Calculated properties

At the rev-vdW-DF2//r2SCAN+rVV10 level, the reaction MoOF3* + H2 → MoHF3(OH)* on non-crystalline HfO2 with 6.7 OH nm⁻², on which O-H* + MoOF4 → O-MoOF3* + HF has taken place (1.19 nm² supercell) (remark: not checked against measurements; one patch of a glass that a learned potential made; the precursor's own reaction is doubtful) shows an activation barrier (from the adsorbed state) of 1.91 eV, a transition-state energy (relative to the separated reactants) of 1.83 eV and a reaction energy (from the separated reactants to the adsorbed products) of 0.73 eV.
According to transition-state theory on r2SCAN+rVV10, the reaction Ru(PhEt)(Et-chd) → Ru(PhEt)* + Et-chd* (Ru(PhEt)(Et-chd) = (1-ethyl-1,4-cyclohexadiene)(ethylbenzene)ruthenium) at a full inhibitor layer of trimethoxy(propyl)silane (bound by Si(nPr)(OMe)3 → SiC5H13O2* + CH3O*; 1.7 per nm²), less one molecule per cell, on pristine TiN(100) (A = 1.78 nm², P = 10 Pa) (remark: not checked against measurements; a by-product's leaving isn't counted; from a constrained structure, not a true saddle; the top may be a constrained point on the way into the layer; with estimated vibrations) has a log10 of the net rate per site in s⁻¹, ignoring competing reactions (150 °C) of -1.8, a log10 of the net rate per site in s⁻¹, ignoring competing reactions (250 °C) of -1.7 and a log10 of the net rate per site in s⁻¹, ignoring competing reactions (350 °C) of -1.6.